Simulation summary

MoO2I2* → MoOI2* + O* on Mo(321) precovered with 7.2 CH3/nm², 1.11 nm² cell by harmonic transition-state theory on rev-vdW-DF2 (remark: this method missed its lab check on clean surfaces' barriers; the layer rearranges into a higher form than its reference, and a lower one may exist; the saddle has no imaginary mode on a rigid slab; the search may have missed a lower arrangement of the layer; may be too fast, as any rise to the separated fragments isn't counted) → 200 °C forward rate constant, log10(k/s⁻¹) 7.0, 300 °C forward rate constant, log10(k/s⁻¹) 7.9, 400 °C forward rate constant, log10(k/s⁻¹) 8.6
the reaction COH* → OH* + C* on Al/Ru-terminated RuAl(110) by harmonic transition-state theory on RPBE//rev-vdW-DF2 → 200 °C forward rate constant, log10(k/s⁻¹) 2.5, 300 °C forward rate constant, log10(k/s⁻¹) 4.3, 400 °C forward rate constant, log10(k/s⁻¹) 5.5, log10 of the site-normalized backward rate constant in s⁻¹ at unit coverages, 300 °C 1.9
splitting of surface-bound C2H6 into 2 surface-bound CH3 fragments on silicon-terminated Mo5Si3(110) by harmonic transition-state theory on RPBE//rev-vdW-DF2 (remark: the reactant is unbound in this method, so this means little) → 200 °C forward rate constant, log10(k/s⁻¹) -13.0, 300 °C forward rate constant, log10(k/s⁻¹) -8.5, 400 °C forward rate constant, log10(k/s⁻¹) -5.3
reaction AlH(MeCp)* → Al(MeCp)* + H* on Al-terminated D023-ZrAl3(110) by harmonic transition-state theory on optB88-vdW//rev-vdW-DF2 (remark: the same calculation in rev-vdW-DF2 missed its lab check on barriers) → 200 °C forward rate constant, log10(k/s⁻¹) 11.0, 300 °C forward rate constant, log10(k/s⁻¹) 11.4, 400 °C forward rate constant, log10(k/s⁻¹) 11.6, log10 of the site-normalized backward rate constant in s⁻¹ at unit coverages, 300 °C 12.0
the reaction Ta(CH3)3Cl2* → Ta(CH3)2Cl2* + CH3* on Al-terminated Al3Ta(110) precovered with 5.0 C2H5 per nm², 1.4 nm² cell by harmonic transition-state theory on r2SCAN+rVV10//rev-vdW-DF2 (remark: the same calculation in rev-vdW-DF2 missed its lab check on clean surfaces' barriers; the barrier may be too high, as the path starts above the reactants' lowest state; a lower path may have been missed; may be too fast, as any rise to the separated fragments isn't counted; DFT didn't follow the whole path) → 200 °C forward rate constant, log10(k/s⁻¹) -4.1, 300 °C forward rate constant, log10(k/s⁻¹) -1.4, 400 °C forward rate constant, log10(k/s⁻¹) 0.6, log₁₀ of the reaction probability per gas-surface collision at 300 °C, without blocking by the layer -14.8
the reaction RuO(C6H6)* → Ru(C6H6)* + O* on Ru(0001) by harmonic transition-state theory on optB88-vdW//rev-vdW-DF2 (remark: the same calculation in rev-vdW-DF2 missed its lab check on barriers; an adsorbate's ring lies on the surface, and has nearly left its metal) → 200 °C forward rate constant, log10(k/s⁻¹) 11.4, 300 °C forward rate constant, log10(k/s⁻¹) 11.8, 400 °C forward rate constant, log10(k/s⁻¹) 12.0
reaction Zr(cyclo[CCHCHCHCH])(CH3)2(Cp)* → Zr(CH3)2(Cp)* + cyclo[CCHCHCHCH]* on Si-terminated ZrSi2(021) (axes c < a < b) by harmonic transition-state theory on r2SCAN+rVV10//rev-vdW-DF2 (remark: the same calculation in rev-vdW-DF2 missed its lab check on barriers; the path may rise further; only an estimate, as no saddle converged) → 200 °C forward rate constant, log10(k/s⁻¹) -1.6, 300 °C forward rate constant, log10(k/s⁻¹) 1.1, 400 °C forward rate constant, log10(k/s⁻¹) 3.0, log10 of the site-normalized backward rate constant in s⁻¹ at unit coverages, 300 °C -0.4
SiHCl3* dissociation to SiCl3* + H* on the (111) face of Si-terminated CoSi2 carrying 1.3 ⁱPr-amd per nm², 1.49 nm² cell, iPr-amd: N,N'-diisopropylacetamidinate by harmonic transition-state theory on r2SCAN+rVV10//rev-vdW-DF2 (remark: the same calculation in rev-vdW-DF2 missed its lab check on clean surfaces' barriers; may be too fast, as any rise to the separated fragments isn't counted) → 200 °C forward rate constant, log10(k/s⁻¹) 5.6, 300 °C forward rate constant, log10(k/s⁻¹) 6.9, 400 °C forward rate constant, log10(k/s⁻¹) 7.8, log₁₀ of the reaction probability per gas-surface collision at 300 °C, without blocking by the layer -5.9
dissociation of adsorbed Al(C2H5)3 into adsorbed Al(C2H5)2 and C2H5 on Al-terminated Al3Ti(110) with 7.1 preadsorbed Br atoms per nm², 1.4 nm² cell by harmonic transition-state theory on RPBE//rev-vdW-DF2 (remark: the surface itself rearranges; the layer has a lower arrangement that the search missed; the search may have missed a lower arrangement of the layer; may include a further rebuilding of the surface; only an estimate, as no saddle converged; may be too fast, as any rise to the separated fragments isn't counted; the reactant is unbound in this method, so this means little) → 200 °C forward rate constant, log10(k/s⁻¹) -12.8, 300 °C forward rate constant, log10(k/s⁻¹) -8.7, 400 °C forward rate constant, log10(k/s⁻¹) -5.7
Ni(cyclo[CCHCHCHCH])(CH2CHCH2)* → Ni(CH2CHCH2)* + cyclo[CCHCHCHCH]* on Al-terminated Ni2Al3(10-11) by harmonic transition-state theory on optB88-vdW//rev-vdW-DF2 (remark: the same calculation in rev-vdW-DF2 missed its lab check on barriers; an adsorbate's ring lies on the surface, and has nearly left its metal) → 200 °C forward rate constant, log10(k/s⁻¹) 9.7, 300 °C forward rate constant, log10(k/s⁻¹) 10.3, 400 °C forward rate constant, log10(k/s⁻¹) 10.7
dissociation of adsorbed NHN into adsorbed NH and N on Ir(100) by harmonic transition-state theory on rev-vdW-DF2 (remark: this method missed its lab check on barriers) → 200 °C forward rate constant, log10(k/s⁻¹) 8.2, 300 °C forward rate constant, log10(k/s⁻¹) 9.1, 400 °C forward rate constant, log10(k/s⁻¹) 9.8, log10 of the site-normalized backward rate constant in s⁻¹ at unit coverages, 300 °C 4.4
formation of RhF3* and F* from RhF4* on the Al/Rh-terminated RhAl(110) slab with C preadsorbed at an areal density of 7.9 nm⁻², 1.01 nm² cell by harmonic transition-state theory on optB88-vdW//rev-vdW-DF2 (remark: the same calculation in rev-vdW-DF2 missed its lab check on clean surfaces' barriers; the surface itself rearranges; the layer rearranges into a lower form than its reference; the layer has a lower arrangement that the search missed; counts from the reactant's rearranged layer; may include a further rebuilding of the surface; the layer is metastable; no saddle was found on the path; further bonds break past the saddle) → 200 °C forward rate constant, log10(k/s⁻¹) 13.0, 300 °C forward rate constant, log10(k/s⁻¹) 13.1, 400 °C forward rate constant, log10(k/s⁻¹) 13.1